When an In atom (neighbours O at 2.06, 2.19, 2.27 and 2.30 Å; nearest metal In at 3.19 Å; 2.27 Å from the defect) with the most spin in its sphere at an O vacancy (charge +1; the missing O was bonded to 1 In, 1 Ga and 1 Zn; nearest metals In at 2.3 Å, Zn at 2.3 Å, Ga at 2.6 Å, Zn at 3.2 Å and Zn at 3.4 Å) in low-density a-InGaZnO4 (ρ = 5.53 g/cm³) is calculated with HSE06 on r2SCAN geometries (remark: a learned potential made the glass; it may ionize in a larger cell), the net s spin on the atom (in its PAW sphere) is 0.199 electrons, the net p spin on the atom (in its PAW sphere) is 0.080 electrons and the net d spin on the atom (in its PAW sphere) is -0.001 electrons. When a Ga atom (neighbours O at 1.83, 1.92 and 1.96 Å; H at 2.19 Å; nearest metal Ga at 2.87 Å; 1.34 Å from the defect) with the most spin in its sphere at an O vacancy holding one H (charge 0; as H on metal; the missing O was bonded to 3 Ga; nearest metals Ga at 1.3 Å, Ga at 1.7 Å, Ga at 2.8 Å, Ga at 3.3 Å and Ga at 3.5 Å) in amorphous Ga-Zn oxide (Ga:Zn = 5:1) is calculated with HSE06 on r2SCAN geometries (remark: a learned potential made the glass; this form is never the stable one in HSE06), the net s spin on the atom (in its PAW sphere) is 0.091 electrons, the net p spin on the atom (in its PAW sphere) is 0.076 electrons and the net d spin on the atom (in its PAW sphere) is 0.010 electrons. When a Zn atom (neighbours O at 1.98, 2.00, 2.01 and 2.19 Å; H at 1.66 Å; nearest metal Ga at 3.02 Å; 1.66 Å from the defect) at interstitial H (charge 0; as H on metal; nearest metals Zn at 1.7 Å, Ga at 1.9 Å, In at 2.9 Å, Ga at 3.1 Å and In at 3.1 Å) in amorphous In-Ga-Zn-O (In:Ga:Zn = 2:2:1) is calculated with HSE06 on r2SCAN geometries (remark: a learned potential made the glass; the structure isn't a minimum in HSE06; this form is never the stable one in HSE06), the net s spin on the atom (in its PAW sphere) is -0.004 electrons, the net p spin on the atom (in its PAW sphere) is 0.011 electrons and the net d spin on the atom (in its PAW sphere) is 0.077 electrons. When an H atom (neighbours Zn at 1.69 Å (which has 4 O), Zn at 1.70 Å (3 O); nearest O at 2.51 and 2.64 Å) at interstitial H (charge 0; as H on metal; nearest metals Zn at 1.7 Å, Zn at 1.7 Å, Zn at 2.6 Å, Zn at 2.8 Å and Zn at 3.1 Å) in amorphous In-Ga-Zn oxide (In:Ga:Zn = 2:1:3) is calculated with DFT (r2SCAN) (remark: a learned potential made the glass; this form is never the stable one in HSE06), the net s spin on the atom (in its PAW sphere) is 0.092 electrons. When a Zn atom (neighbours O at 1.98, 1.99, 2.00, 2.23 and 2.34 Å; nearest metal Zn at 2.94 Å; 4.29 Å from the defect) at interstitial H (charge 0; as H on metal; nearest metals Zn at 1.7 Å, Ga at 2.3 Å, Ga at 2.6 Å, Ga at 2.9 Å and Ga at 3.0 Å) in amorphous In-Ga-Zn-O (In:Ga:Zn = 1:2:1) is calculated with LAK on r2SCAN geometries (remark: a learned potential made the glass; this form is never the stable one in HSE06), the net s spin on the atom (in its PAW sphere) is 0.002 electrons, the net p spin on the atom (in its PAW sphere) is 0.003 electrons and the net d spin on the atom (in its PAW sphere) is 0.004 electrons. We ran HSE06 on r2SCAN geometries on a Zn atom (neighbours O at 1.86, 1.98, 2.03 and 2.15 Å; H at 1.75 Å; nearest metal Zn at 3.04 Å; 1.75 Å from the defect) at interstitial H (charge 0; as H on metal; nearest metals Zn at 1.7 Å, In at 2.1 Å, Zn at 3.0 Å, Zn at 3.3 Å and In at 3.4 Å) in In-Zn-O in the amorphous phase (In:Zn at. ratio 2:1) (remark: a learned potential made the glass; the structure isn't a minimum in HSE06; this form is never the stable one in HSE06) and found that its net s spin on the atom (in its PAW sphere) is -0.018 electrons, its net p spin on the atom (in its PAW sphere) is 0.003 electrons and its net d spin on the atom (in its PAW sphere) is 0.081 electrons. When a Zn atom (neighbours O at 1.94, 1.97, 2.01 and 2.02 Å; nearest metal Ga at 3.17 Å; 5.7 Å from the defect) at an O vacancy holding one H (charge 0; as H on metal; the missing O was bonded to 1 In, 1 Ga and 2 Zn; nearest metals Ga at 1.6 Å, Zn at 1.9 Å, In at 2.6 Å, Zn at 2.6 Å and Zn at 3.6 Å) in amorphous In-Ga-Zn oxide (In:Ga:Zn = 1:3:2) is calculated with LAK on r2SCAN geometries (remark: a learned potential made the glass; it may ionize in a larger cell; this form is never the stable one in HSE06), the net s spin on the atom (in its PAW sphere) is 0.003 electrons, the net p spin on the atom (in its PAW sphere) is 0.002 electrons and the net d spin on the atom (in its PAW sphere) is 0.002 electrons. We ran LAK on r2SCAN geometries on an In atom (neighbours O at 2.10, 2.14, 2.18, 2.19 and 2.28 Å; nearest metal Ga at 2.97 Å; 5.08 Å from the defect) at an O vacancy (charge +1; the missing O was bonded to 1 In and 2 Ga; nearest metals In at 1.6 Å, Ga at 2.6 Å, Ga at 3.1 Å, Zn at 3.3 Å and Ga at 3.4 Å) in amorphous In-Ga-Zn-O (In:Ga:Zn = 1:4:1) (remark: a learned potential made the glass; this form is never the stable one in HSE06) and found that its net s spin on the atom (in its PAW sphere) is 0.002 electrons, its net p spin on the atom (in its PAW sphere) is 0.000 electrons and its net d spin on the atom (in its PAW sphere) is 0.000 electrons. When an O atom (neighbours Ga at 1.83 Å (which has 4 O), Ga at 1.87 Å (3 O), Zn at 2.07 Å (5 O); 3.2 Å from the defect) at an O vacancy (charge +1; the missing O was bonded to 2 Ga and 2 Zn; nearest metals Zn at 1.7 Å, Ga at 1.8 Å, Ga at 2.2 Å, Zn at 2.9 Å and Ga at 3.6 Å) in amorphous Ga-Zn oxide (Ga:Zn = 1:2) is calculated with HSE06 on r2SCAN geometries (remark: a learned potential made the glass; this form is never the stable one in HSE06), the net s spin on the atom (in its PAW sphere) is 0.005 electrons and the net p spin on the atom (in its PAW sphere) is 0.062 electrons. We ran DFT (r2SCAN) on a Zn atom (neighbours O at 1.92, 2.04, 2.05 and 2.07 Å; nearest metal Zn at 2.84 Å; 3.98 Å from the defect) at an O vacancy (charge +1; the missing O was bonded to 1 Ga and 2 Zn; nearest metals Zn at 1.7 Å, Zn at 1.8 Å, Ga at 2.5 Å, Zn at 2.7 Å and Zn at 2.8 Å) in amorphous Ga-Zn oxide (Ga:Zn = 1:5) (remark: a learned potential made the glass; this form is never the stable one in HSE06) and found that its net s spin on the atom (in its PAW sphere) is 0.002 electrons, its net p spin on the atom (in its PAW sphere) is 0.000 electrons and its net d spin on the atom (in its PAW sphere) is 0.002 electrons. When a Ga atom (neighbours O at 1.81, 1.85, 1.87 and 1.89 Å; nearest metal Ga at 3.10 Å; 4.29 Å from the defect) at an O vacancy (charge +1; the missing O was bonded to 4 Ga; nearest metals Ga at 1.9 Å, Ga at 2.1 Å, Ga at 2.4 Å, Ga at 2.4 Å and Ga at 3.2 Å) in In-Ga-O in the amorphous phase (In:Ga at. ratio 1:5) is calculated with LAK on r2SCAN geometries (remark: a learned potential made the glass; this form is never the stable one in HSE06), the net s spin on the atom (in its PAW sphere) is 0.005 electrons, the net p spin on the atom (in its PAW sphere) is 0.004 electrons and the net d spin on the atom (in its PAW sphere) is 0.001 electrons. We ran HSE06 on r2SCAN geometries on an O atom (neighbours Zn at 1.97 Å (which has 3 O), Zn at 2.03 Å (4 O), In at 2.13 Å (5 O), In at 2.22 Å (6 O); 2.93 Å from the defect) at an O vacancy (charge +1; the missing O was bonded to 1 In and 2 Zn; nearest metals Zn at 1.7 Å, Zn at 1.9 Å, In at 2.1 Å, Zn at 3.4 Å and Zn at 3.5 Å) in amorphous In-Zn oxide (In:Zn = 1:1) (remark: a learned potential made the glass; this form is never the stable one in HSE06) and found that its net s spin on the atom (in its PAW sphere) is 0.003 electrons and its net p spin on the atom (in its PAW sphere) is 0.039 electrons. We ran DFT (r2SCAN) on a Ga atom (neighbours O at 1.79, 1.85 and 1.86 Å; nearest metal In at 2.93 Å; 1.66 Å from the defect) with the most spin in its sphere at an O vacancy (charge +1; the missing O was bonded to 2 In and 1 Ga; nearest metals Ga at 1.7 Å, In at 1.9 Å, In at 2.7 Å, Ga at 3.1 Å and Ga at 3.3 Å) in amorphous In-Ga oxide (In:Ga = 1:1) (remark: a learned potential made the glass; this form is never the stable one in HSE06) and found that its net s spin on the atom (in its PAW sphere) is 0.062 electrons, its net p spin on the atom (in its PAW sphere) is 0.088 electrons and its net d spin on the atom (in its PAW sphere) is 0.012 electrons. We ran DFT (r2SCAN) on an In atom (neighbours O at 2.03, 2.13, 2.17, 2.22 and 2.35 Å; nearest metal Zn at 2.85 Å; 4.92 Å from the defect) at an O vacancy (charge +1; the missing O was bonded to 2 In and 2 Zn; nearest metals In at 2.0 Å, Zn at 2.1 Å, In at 2.2 Å, Zn at 2.9 Å and Zn at 3.5 Å) in In-Zn-O in the amorphous phase (In:Zn at. ratio 1:2) (remark: a learned potential made the glass; it may ionize in a larger cell; this form is never the stable one in HSE06) and found that its net s spin on the atom (in its PAW sphere) is 0.004 electrons, its net p spin on the atom (in its PAW sphere) is 0.001 electrons and its net d spin on the atom (in its PAW sphere) is 0.001 electrons. We ran DFT (r2SCAN) on a Ga atom (neighbours O at 1.83, 1.83 and 1.92 Å; nearest metal Ga at 2.61 Å; 4.38 Å from the defect) with the most spin in its sphere at an O vacancy holding one H (charge 0; as H on metal; the missing O was bonded to 3 Ga; nearest metals Ga at 1.8 Å, Ga at 1.9 Å, Ga at 2.3 Å, Zn at 3.1 Å and Zn at 3.2 Å) in Ga-Zn-O in the amorphous phase (Ga:Zn at. ratio 1:1) (remark: a learned potential made the glass; this form is never the stable one in HSE06) and found that its net s spin on the atom (in its PAW sphere) is 0.083 electrons, its net p spin on the atom (in its PAW sphere) is 0.096 electrons and its net d spin on the atom (in its PAW sphere) is 0.012 electrons. When a Zn atom (neighbours O at 1.97, 2.00, 2.04 and 2.05 Å; H at 2.11 Å; nearest metal Zn at 2.85 Å; 2.11 Å from the defect) at interstitial H (charge 0; as H on metal; nearest metals Zn at 1.6 Å, Zn at 2.1 Å, Zn at 2.8 Å, Zn at 3.2 Å and In at 3.3 Å) in amorphous In-Ga-Zn-O (In:Ga:Zn = 1:1:2) is calculated with LAK on r2SCAN geometries (remark: a learned potential made the glass; the structure isn't a minimum in HSE06; this form is never the stable one in HSE06), the net s spin on the atom (in its PAW sphere) is -0.005 electrons, the net p spin on the atom (in its PAW sphere) is -0.005 electrons and the net d spin on the atom (in its PAW sphere) is 0.022 electrons.